MACE-MPA-0 (machine-learned potential) run on Al2AgNa3B2S8 (C2) finished: K0 = 52 GPa
PET-OMat-S (machine-learned potential) run on Cr5W (P-1) finished: K0 = 226 GPa
PET-MAD-S 1.6 (machine-learned potential) run on GaZnAg (P3m1) finished: K0 = 79 GPa
PBEsol run on Zn3CuPt (C2/c) finished: K0 = 153 GPa
Stillinger-Weber (force field) run on Zn5S2SeTe2 (R3m) finished: K0 = 95 GPa
PBEsol run on Y4N2STe2 (C2/m) finished: K0 = 65 GPa
PBEsol run on Sc4Y5Mg (P4/mmm) finished: K0 = 46 GPa
PBEsol run on Cu2AgLa8 (C2/m) finished: K0 = 37 GPa
PBEsol run on AlCo5 (P-62m) finished: K0 = 212 GPa
MACE-MPA-0 (machine-learned potential) run on Ga3Ag8 (C2/m) finished: K0 = 71 GPa
SevenNet-0 (machine-learned potential) run on Sn4SbP2 (R-3m) finished: K0 = 38 GPa
HSE06 run on RhTiAs (F-43m) finished: K0 = 181 GPa
PET-OMAD-S (machine-learned potential) run on Al2Ga3N2As3 (R3m) finished: K0 = 91 GPa
r2SCAN run on Nb2Au3 (I4/mmm) finished: K0 = 179 GPa
SevenNet-l3i5+D3(BJ) (machine-learned potential) run on Sr2Cs2PAs (P4mm) finished: K0 = 17 GPa
r2SCAN run on Zn4Se3Te (I-42m) finished: K0 = 62 GPa
rVV10 run on Ni2MnRhSe8 (C2/m) (remark: not the ground state) finished: K0 = 54 GPa
PBEsol run on Ta5Nb5C2N3 (P3m1) finished: K0 = 263 GPa
PBEsol run on Ca2SrBa3 (P4/mmm) finished: K0 = 12 GPa
SevenNet-l3i5 (machine-learned potential) run on Sc6PdSi2 (P-62m) finished: K0 = 89 GPa
B3LYP run on Cu3CaSi2Ge2O12 (C2/m) finished: K0 = 238 GPa
PBEsol run on NiCo3Pd2Ir2Si4 (Fmm2) finished: K0 = 242 GPa
r2SCAN run on ZnSe (Fm-3m) finished: K0 = 81 GPa; vs measured: ZnSe (zincblende, F-43m): bulk modulus = 62 GPa (ultrasonic)
PET-OMat-S (machine-learned potential) run on ZnAu5Pd2 (Pbam) finished: K0 = 138 GPa
PBEsol run on HgSb2SeSCl2 (Cm) finished: K0 = 19 GPa
PBEsol run on TaSc4S2 (Cmcm) finished: K0 = 91 GPa
PET-MAD-S 1.6 (machine-learned potential) run on BaSr2Cu3As3 (R32) finished: K0 = 57 GPa
r2SCAN+rVV10 run on PbSe (C2/m) finished: K0 = 23 GPa; vs measured: PbSe (Fm-3m): bulk modulus = 54.1 GPa (298 K)
PBEsol run on WO3 (Pm-3m) finished: K0 = 246 GPa; vs measured: WO3 (P21/c): bulk modulus = 27 GPa
PBEsol run on W6Mo (Fmmm) finished: K0 = 317 GPa
MACE-MPA-0 (machine-learned potential) run on Ni3Ir8 (C2/m) finished: K0 = 348 GPa
PBEsol run on double perovskite ZrLa2MgO6 finished: K0 = 147 GPa